r2SCAN+rVV10 predicts that a surface Co atom (bonded to H and 9 Co; level with the adsorbate-free surface's top heavy atom; one of 2 alike) beside the adsorbed product of the step OH* → O* + H* (earlier: OH is adsorbed alone) on clean Co(0001) surface (adsorbed at an areal density of 1.19/nm²) (remark: the product may have lower forms) has a bond length Co-H of 1.77 Å, a shortest bond length Co-Co of 2.38 Å and a longest bond length Co-Co of 2.52 Å. r2SCAN+rVV10 predicts that a Co atom (in C2HCoO2; bonded to H and 2 C, and to 3 Si of the surface) of the adsorbed product of the step Si-H* + CoCp(CO)2 → Si-Co(CO)2* + CpH on H-terminated Si(100)-(2×1) (one H per dimer atom) (adsorbed at an areal density of 0.85/nm²) (remark: the product may have lower forms) has a bond length Co-H of 1.61 Å, a shortest bond length Co-C of 1.74 Å, a longest bond length Co-C of 1.76 Å, a shortest bond length Co-Si (to the surface) of 2.25 Å, a longest bond length Co-Si (to the surface) of 2.38 Å and a height above the adsorbate-free surface's top heavy atom of 1.1 Å.